DFT results

(210)-oriented B2 AgMg surface by DFT (r2SCAN) -> specific surface energy 1.1 J/m2
(10-1)-oriented WCdMg2O6 surface (space group No. 4) by DFT (r2SCAN) -> specific surface energy 1.1 J/m2
Cu3Mg2SbO6 (space group R-3c), (10-11) surface by DFT (r2SCAN) (remark: may be polar) -> specific surface energy 1.4 J/m2
(111)-oriented Rh2MnO4 surface (space group No. 227) by r2SCAN+U (remark: may be polar) -> specific surface energy 1.6 J/m2